DFT results

Formula, Space group, Case, Functional, Remark, Result
gas-phase dipolar dissociation e⁻ + FeH(CO) → FeH⁻ + CO⁺ + e⁻, -, -, CCSD(T)//ωB97X-D3(BJ), not checked against measurements, 0 K thermochemical limit for the reaction 14.60 eV
amorphous HfO2 film surface with an areal OH density of 6.7/nm², -, "tricarbonyl(1,3-cyclohexadiene)ruthenium adsorbed, cell footprint 1.19 nm²", transition-state theory on r2SCAN+rVV10, not checked against measurements; one patch of a glass that a learned potential made, activation energy of non-dissociative desorption at 250 °C (Arrhenius) 0.94 eV; log10 of the desorption prefactor of the molecularly adsorbed species in s⁻¹ at 250 °C 17.9; common logarithm of k_des in s⁻¹ for the molecularly adsorbed species leaving intact at 150 °C 6.7; common logarithm of k_des in s⁻¹ for the molecularly adsorbed species leaving intact at 250 °C 8.9; common logarithm of k_des in s⁻¹ for the molecularly adsorbed species leaving intact at 350 °C 10.3; common logarithm of k_des in s⁻¹ for the molecularly adsorbed species leaving intact at 450 °C 11.3
amorphous In-Ga-Zn oxide (In:Ga:Zn = 10:1:1), -, "In atom (bonded to 6 O; 2.57 Å from the defect) at interstitial H (charge -1; as H on metal; nearest metals In at 1.9 Å, In at 2.2 Å, In at 2.6 Å, In at 3.2 Å and In at 3.3 Å)", HSE06 on r2SCAN geometries, "such values missed their lab check, which had only other elements; a learned potential made the glass; usually not the lowest form at this charge", ¹¹⁵In quadrupolar coupling constant C_Q 129 MHz
rhodium silicide, "Pnma, No. 62", "(201) surface plane, outer planes as cut: RhSi/Rh/Si/Si at depths of 0.0/0.3/0.6/1.0 Å, axes: 5.6 × 3.1 × 6.4 Å", rev-vdW-DF2, not checked against measurements, work function 4.8 eV
Σ3 (111)[1-10] symmetric tilt grain boundary in bcc W, -, -, PBEsol + SOC + Landauer transport, the same calculation in r2SCAN missed its lab check, area-specific resistance 1.44 fΩ m²; 1 − T̄ (T̄ = mean electron transmission probability) 53.3 %; conductance per area from the Landauer formula 0.3698 ×10¹⁵ S/m²
CH on Al/Sc-terminated Al3Sc(111) at an initial Al adatom coverage of 13.8 × 10¹⁴ cm⁻², -, 1.16 nm² of surface per periodic cell, rev-vdW-DF2, this method missed its lab check on clean surfaces, "formation energy relative to CH4(g) and H2(g) 0.66 eV; E_ads − E_ads(clean surface), positive if weaker -0.64 eV"
ruthenium aluminide, "Pm-3m, No. 221", Rh_Al, RPBE, not checked against measurements, "formation energy above that of the most favorable Rh site, at the Ru-rich extreme where the formation energy of a native defect falls to zero 1.04 eV; formation energy above that of the most favorable Rh site, at the Al-rich extreme where the formation energy of a native defect falls to zero 3.12 eV; defect formation energy relative to the lowest-energy Rh site, with chemical potentials halfway between their extremes 2.08 eV"
bare Al(111), -, "reacted O3 (split into 3 × O (on Al)), coverage 0.91 per nm²", r2SCAN on r2SCAN+rVV10 geometries, other products may be lower, Φ_(surface+adsorbate) 4.01 eV
Nb7Ru6B8, "P6/m, No. 175", r2SCAN-relaxed structure, LAK + Boltzmann transport with a constant relaxation time, the same calculation in r2SCAN missed its lab check on Hall coefficients for a constant mean free path; a component's sign depends on the scattering that is assumed; so anisotropic that a polycrystal's value can lie far from the mean, low-field Hall coefficient R0 for H ∥ a at T = 295 K -1.78 ×10⁻¹⁰ m³/C; ordinary part of the weak-field Hall coefficient at 295 K for H//c (RH < 0 if electron-like) -39.2 ×10⁻¹⁰ m³/C; directional mean of the ordinary Hall coefficient for ωcτ ≪ 1 at 295 K (RH < 0 for electrons) -14.3 ×10⁻¹⁰ m³/C
"TaN/Al0.75Y0.25N/TaN stack in short circuit ((0001)-oriented wurtzite film, Ta-terminated (111) electrodes)", -, "film thickness 8 cation planes, less abundant cation ordered in zigzag chains, rock-salt-structured TaN strained in-plane to match the film, atomically sharp interfaces, single-domain state", r2SCAN+rVV10, not checked against measurements; the electrode is strained by up to 7.8%; an electrode reconstructed, "polarization along the film normal for the mid-film geometry at zero electric field, with respect to the layered hexagonal structure 115.8 μC cm⁻²; D (mid-film) 116.8 μC cm⁻²; mid-film ε⊥ (vs. bulk clamped to the film's in-plane lattice) 0.0 %"
Si3Ge (space group P-4m2) in which Bi replaces 6.25% of the Ge atoms (7.5×10²⁰ cm⁻³), -, "atomically ordered alloy, neutral dopants on a regular lattice, r2SCAN cell of the dopant-free crystal, SOC off", TASK on r2SCAN geometries, not checked against measurements, no. of mobile electrons per dopant atom 1
vapor-phase exchange reaction of Al(CH3)2Cl with SiH3N(CH3)2 yielding Al(N(CH3)2)(CH3)Cl and SiH3CH3, -, -, ωB97M-V//ωB97X-D3(BJ), not checked against measurements, enthalpy barrier at 298 K with respect to the free reactants on the singlet potential energy surface 2.5 kJ/mol
glassy In2O3, -, "O atom (neighbours In at 2.03 Å (which has 5 O), In at 2.19 Å (6 O), In at 2.21 Å (6 O), In at 2.22 Å (5 O); 2.58 Å from the defect) at an O vacancy (charge +2; the missing O was bonded to 4 In; nearest metals In at 1.9 Å, In at 2.3 Å, In at 2.6 Å, In at 2.8 Å and In at 3.0 Å)", HSE06 ΔSCF on r2SCAN geometries, "not checked against measurements; a learned potential made the glass; without the cell's charged background, about 0.2 eV higher per unit of positive charge", core-electron binding energy shift ΔCEBE of O 1s from the O mean in the defect-free film 0.85 eV
bare Ru(0001), -, "reaction Hf(NMe2)4 → C8H23HfN4* + H* (by C-H scission; Hf(NMe2)4 = tetrakis(dimethylamido)hafnium) at a full inhibitor layer of butanal (bound by butanal → C4H7O* + ½ H2; 3.8 per nm²), 1.57 nm² cell", r2SCAN+rVV10, "not checked against measurements; a product has no bond to the surface, and might desorb", "reaction energy with the products still adsorbed, referenced to the separated reactants 0.03 eV"
"free-standing Hf0.5Zr0.5O2 slab (parent phase: monoclinic P21/c, orientation: (111), cation layers: 10)", -, "interleaved Hf and Zr atomic planes, adsorbate-free", r2SCAN+rVV10, this method missed its lab check, cation layer 7–8 spacing change vs. bulk (layer 1 on the higher-E_vac side) 0.1 %; cation layer 8–9 spacing change vs. bulk (layer 1 on the higher-E_vac side) 0.2 %; cation layer 9–10 spacing change vs. bulk (layer 1 on the higher-E_vac side) -0.2 %
(0001) slab of AlN in the wurtzite structure between the RuO2 faces of shorted SrRuO3(001) electrodes, -, "8 cation planes thick, cubic perovskite SrRuO3 strained to fit the film, single domain, at the interface that the polarization points away from", r2SCAN+rVV10, not checked against measurements; an electrode reconstructed; an interface reacted, areal density of N-N bonds 1.3 per nm²; shortest length of N-N bonds 1.39 Å; mean length of N-N bonds 1.39 Å
diamond cubic silicon, -, "Nb_Si, charge 0, spin 1/2, about D2d symmetry, nucleus: Si with 4 Si at 2.35 to 2.36 Å, 3.84 Å from the atom with the most spin, mean of 4 alike", r2SCAN on HSE06 geometries, the isotropic part lacks core polarization, A_iso(²⁹Si) -1.42 MHz; ²⁹Si anisotropic HFCC A_aniso (A∥ = A_iso + 2A_aniso) 0.18 MHz
beta-Si3N4, P63/m, "B migration by the interstitial mechanism, path: the lowest for long-range travel along one line, charge +1", DFT (r2SCAN), a rival form or path lies close; not checked against measurements, "activation energy for migration under hydrostatic strain, volume change -1.5% 1.040 eV; activation energy for migration under hydrostatic strain, volume change +1.5% 0.729 eV; activation energy for migration under -2% biaxial strain in the (001) plane 1.351 eV; activation energy for migration under +2% biaxial strain in the (001) plane 0.440 eV; migration energy at -1% strain under uniaxial stress along [100], most favorable orientation 0.922 eV; migration energy at +1% strain under uniaxial stress along [100], most favorable orientation 0.770 eV"
gas-phase reaction Rh(allyl)(cod) + NH3 → Rh(NH2)(cod) + propene, -, "cod: 1,5-cyclooctadiene", r2SCAN-D4//PBE0-D3(BJ), not checked against measurements; the saddle lies below the separated products; the barrier from the reactants' complex may be much higher, "ΔH‡ (298 K), one step, relative to separated reactants 51.7 kJ/mol"
wurtzite GaN with Ca on 8.33% of the cation sites and Ti on 8.33% of the cation sites, -, "(0001) film at -2% biaxial strain, one quasi-random Ga40Ca4Ti4N48 cell, single domain", DFT (LDA), not checked against measurements, elastic constant C11 329 GPa; elastic constant C12 160 GPa; elastic constant C13 121 GPa; elastic constant C33 347 GPa; elastic constant C44 72 GPa
second transition state in the aqueous cleavage of the Si-O bond of Si(OCH2CH3)3-OCH2CH3 by acid hydrolysis with H3O⁺, -, "3 further explicit waters, etchant at 1 mol/L, associative path; at this point: Si-O breaks and H transfer", ωB97M-V/SMD//B3LYP-D4, -, Si(central)–O(leaving) Wiberg index 0.22; IAO partial charge of the central Si 1.87 e; IAO-derived partial atomic charge on the O being displaced -0.57 e
the gas-phase dissociative electron attachment e⁻ + CuO2 → CuO + O⁻, -, -, CCSD(T)//ωB97X-D3(BJ), not checked against measurements; a ground state's spin is unsure, 0 K thermochemical limit for the reaction 1.07 eV
amorphous InGaZnO4 (cooled at 3 K/ps), -, "Ga atom (bonded to 5 O; 3.82 Å from the defect) at an O vacancy holding two H (charge +2; as one H on metal and a hydroxyl; the missing O was bonded to 1 In, 1 Ga and 2 Zn; nearest metals Ga at 1.9 Å, Zn at 2.1 Å, Zn at 2.5 Å, In at 2.6 Å and Ga at 3.5 Å)", HSE06 on r2SCAN geometries, "such values missed their lab check; a learned potential made the glass; includes a lasting rearrangement of the glass; the sign means little, as η is near 1", gallium-71 quadrupolar coupling C_Q -12.9 MHz
(100) surface of β-ZrF4, -, "reaction Zr(OiPr)2* + F* + iPrOH(g) → Zr(OiPr)3* + HF(g) at a top Zr atom (originally bonded to 6 F), simulation cell with a 1.54 nm² cross-section parallel to the surface", rev-vdW-DF2//r2SCAN+rVV10, not checked against measurements; a state may be metastable, ligand-uptake reaction energy 0.70 eV